Calculated properties

| formula | symmetry | case | method | remark | result |
|---|---|---|---|---|---|
| the reaction Mo((CH3)3CN)2(N(CH3)2)2(g) + 4 O3(g) → Mo(s) + 12 CO(g) + 15 H2(g) + 2 N2(g) | - | - | r²SCAN+rVV10//rev-vdW-DF2 | this method missed its lab check, putting depositions too far uphill | electronic energy of reaction -8.20 eV; ΔG_rxn (200 °C, each gas at 1 bar) -27.59 eV; ΔG_rxn (300 °C, each gas at 1 bar) -30.89 eV; ΔG_rxn (400 °C, each gas at 1 bar) -34.20 eV |
| gaseous Ir(allyl)(CO)2 | - | name: (allyl)dicarbonyliridium | binary-encounter-Bethe (BEB) theory on Hartree-Fock orbitals with an ωB97M-V threshold | not checked against measurements; Hartree-Fock's electronic state may differ from DFT's | 70 eV total electron ionisation (EI) cross-section 18.1 Å²; 100 eV total electron ionisation (EI) cross-section 18.0 Å²; 200 eV total electron ionisation (EI) cross-section 14.8 Å²; 500 eV total electron ionisation (EI) cross-section 8.92 Å²; 1000 eV total electron ionisation (EI) cross-section 5.47 Å² |
| TiN(111), with a full layer of O in the places of the next N | - | band of the symmetric Ti-O stretch of O bonded to three Ti (the highest in wavenumber of 3 such; one mode per cell), 0.9 nm² cell | rev-vdW-DF2 | not checked against measurements; an idealized termination | per-cell infrared absorption intensity for light polarized normal to the surface 120 km/mol |
| reaction 2 Ni(iPr-dad)2(g) + SiCl4(g) → Ni2Si(s) + 4 CH3CN(g) + 10 C2H4(g) + 4 HCN(g) + 2 H2(g) + 4 HCl(g) | - | iPr-dad: 1,4-diisopropyl-1,4-diazabutadiene | RPBE//rev-vdW-DF2 | this method missed its lab check, putting depositions too far uphill | electronic energy of reaction 13.21 eV; ΔG_rxn (200 °C, each gas at 1 bar) -5.45 eV; ΔG_rxn (300 °C, each gas at 1 bar) -8.85 eV; ΔG_rxn (400 °C, each gas at 1 bar) -12.23 eV |
| COH adsorbed on the Ir (111) facet | - | - | rev-vdW-DF2 | this method missed its lab check | formation energy referenced to gas-phase CH4, H2O and H2 0.77 eV |
| SnO2 (P42/mnm) doped on the Sn site at an atomic ratio Hf/(Hf + Sn) = 2.08% (5.7×10²⁰ cm⁻³) | - | periodic dopants in the neutral charge state, lattice vectors of the r2SCAN-relaxed undoped host, spin-orbit effects omitted | r²SCAN | not checked against measurements | doped-to-undoped conduction band velocity ratio at the filling level for one electron per dopant, corrected for supercell band folding 0.99; spectral weight of the unfolded conduction band at the hypothetical EF for n = N_dopant 98 %; site-projected CB weight on Hf (at the filling level for 1 electron/dopant) 0.3 %; projected weight of the undoped conduction band on the atom to be replaced, at the level one electron per dopant would reach 1.1 % |
| gaseous Ni(allyl) | - | name: (allyl)nickel | ωB97M-V//ωB97X-D3(BJ) | - | nickel 4s content of the orbital containing the added electron in the relaxed negative ion 65 %; carbon 2p content of the orbital containing the added electron in the relaxed negative ion 5 %; proportion of the additional electron's orbital in the relaxed negative ion not described by the free atoms' occupied shells 26 %; root-mean-square (RMS) radius of the orbital occupied by the extra electron in the geometry-optimized anion 2.5 angstrom |
| MgPd5P | #123 | single-crystalline, (100) top surface, I ∥ [010], specularity parameter p = 0 at all surfaces | r²SCAN + a Boltzmann size-effect model | not checked against measurements; its bulk resistivity comes from a calculation that missed its lab check | resistivity at 295 K for a film thickness of 5 nm 27.3 μΩ·cm; resistivity at 295 K for a film thickness of 10 nm 20.5 μΩ·cm; resistivity at 295 K for a film thickness of 20 nm 16.7 μΩ·cm |
| amorphous HfO2 with 6.7 F per nm² | - | full inhibitor layer of (dimethylamino)trimethylsilane (bound by SiMe3(NMe2) + F* → C2H6N* + SiC3H9F), 1.19 nm² cell, 2.5 molecules per nm² | r²SCAN+rVV10 | this method missed its lab check on layers' densities and losses; another form might fill its gaps; one patch of a glass that a learned potential made; the slab has a lower form; this layer may not form | average ΔE of reaction per molecule -0.18 eV; reaction energy for returning the most weakly bound molecule to the layer -0.06 eV |
| low-density non-crystalline InGaZnO4 (mass density 5.24 g/cm³) | - | In atom (bonded to 5 O at 2.05 to 2.17 Å), defect-free quenched configuration #7 | r²SCAN with semicore states | such values missed their lab check, which had only other elements; a learned potential made the glass | ¹¹⁵In quadrupole coupling C_Q (eQV_zz/h) 230 MHz |
| silica (SiO2) | #152 | α-quartz type, under purely uniaxial tensile stress along [0001] | r²SCAN | - | strain perpendicular to both the pulling direction and [2-1-10] at 27.5% axial extension -6.7 %; strain perpendicular to both the pulling direction and [2-1-10] at 30% axial extension -7.5 %; strain perpendicular to both the pulling direction and [2-1-10] at 32.5% axial extension -8.2 %; strain perpendicular to both the pulling direction and [2-1-10] at 35% axial extension -8.9 %; strain perpendicular to both the pulling direction and [2-1-10] at 37.5% axial extension -9.5 %; strain perpendicular to both the pulling direction and [2-1-10] at 40% axial extension -10.1 % |
| isolated system of one neutral xenon atom and one neutral gold atom | - | zero of energy at infinitely separated atoms, lowest electronic state obtained | scalar-relativistic Hartree-Fock | not checked against measurements | two-body interaction energy at 0.9 Å separation 574.3 eV; two-body interaction energy at 1 Å separation 365.9 eV; two-body interaction energy at 1.1 Å separation 234.1 eV; two-body interaction energy at 1.2 Å separation 151.1 eV; two-body interaction energy at 1.3 Å separation 98.71 eV; two-body interaction energy at 1.4 Å separation 65.22 eV |
| amorphous Si3N4 with 4.3 NH2 and 4.3 NH per nm² | - | reaction [C2H3O2]* + Ru(EtCp)2 → EtCp* + [C2H3O2]Ru(EtCp) (Ru(EtCp)2 = bis(ethylcyclopentadienyl)ruthenium) at a full inhibitor layer of acetic acid (bound by AcOH + NH2* → C2H3O2* + NH3; 4.3 per nm²), less one molecule per cell,, 1.16 nm² cell | rev-vdW-DF2//r²SCAN+rVV10 | not checked against measurements; from a constrained structure, not a true saddle; its edge-sharing tetrahedra may be unusually reactive; one patch of a glass that a learned potential made; the slab has a lower form | transition-state energy relative to the separated reactants 4.32 eV; transition-state energy relative to the adsorbed state 5.13 eV |
| one Cs atom on free-standing monolayer 1H-MoS2 with one Mo vacancy | - | - | r²SCAN+rVV10 | not checked against measurements | energy barrier for passing through the monolayer from the landing site 5.74 eV |
| rutile TiO2 with 2 Al_Ti and 1 V_O per 8-f.u. cell | - | (101) film strained to lattice-match MoO2, minimum-energy configuration among those sampled, P1 space group, ideal rutile coordinate system | LDA | the same calculation in r2SCAN+rVV10 missed its lab check; the cell is polar, so this may be a frozen ferroelectric's response; r2SCAN+rVV10 missed a lab check of how strain shifts anatase's soft mode; undoped rutile TiO2 comes out much too soft | soft-mode frequency (E ∥ a) 220 1/cm; soft-mode wavenumber along b 106 1/cm; soft-mode wavenumber along c 117 1/cm; relative contribution of the soft mode to the lattice dielectric constant along a 0.28; ratio of the soft-mode dielectric strength to the ionic permittivity along b 0.11; soft-mode fraction of the ionic dielectric constant along c 0.51 |
| one Li atom on defect-free freestanding single-layer 1H-WSe2 | - | - | r²SCAN+rVV10 | this method missed its lab check | adsorption energy at the most stable site, relative to the isolated atom (positive = bound) 1.20 eV; energy of the transition state for crossing the sheet, with the free atom as zero 1.75 eV; energy change on moving one Li atom from the bulk to its most stable site 0.42 eV; ΔETS for passing through the sheet (ref. bulk Li) 3.37 eV |